Simulation summary

At the DFT-r2SCAN level, diffusion of the pair of substitutional Al and a vacancy on Si sites along the (011) twin boundary in C54 TiSi2 (with a the shortest axis and c the longest) (remark: not checked against measurements) shows a segregation energy relative to the same defect in bulk TiSi₂ (negative = favourable) of -0.44 eV.